Calculated properties

wurtzite-type AlN with scandium on 25% of the cation sites, segregated to every second (0001) plane (stress-free Al36Sc12N48 supercell, coherent polarization reversal via the layered hexagonal structure) was studied in DFT-PBEsol (remark: not checked against measurements), where its ferroelectric switching barrier equals 101.4 meV per formula unit and its end-point energy difference of the switching path (final minus initial) at fixed dopant arrangement equals -0.1 meV per formula unit. Within HSE06 on r²SCAN+rVV10 geometries, wurtzite AlN alloyed with Y at 8.33% of the cation sites (no applied stress, one quasirandom Al44Y4N48 supercell, lowest-energy route found for polarity inversion of 48 f.u., path unconstrained) (remark: not checked against measurements) is found to have a ferroelectric switching barrier of 71.4 meV per formula unit.